{"compound": "MgZn", "space_group": "Amm2", "method": "PBEsol", "average distance from Mg to its 12 nearest neighbors [Å]": 3.044}
{"compound": "Ba2Ca2LiMg3Zn4", "space_group": "Pm", "method": "PBE", "average distance from Mg to its 12 nearest neighbors [Å]": 3.296, "average distance from Li to its 12 nearest neighbors [Å]": 3.325}